crystal & case & functional & remark & backward activation energy from the adsorbed product complex [eV] \\
\hline
α-cristobalite SiO$_2$(101) surface with 4.9 single silanol groups/nm² & reaction O-H* + TiCp(NMe2)3 → O-Ti(C5H5)(NMe2)2* + HNMe2 (first ligand exchange), calculated in a cell of 1.63 square nanometers & HSE06-D3(BJ)//r2SCAN+rVV10 & r2SCAN+rVV10 missed its lab check on barriers; a barrierless path may exist; a higher saddle may lie on the way; the saddle covers only a later part of the step; the saddle covers only part of the step & 0.18 \\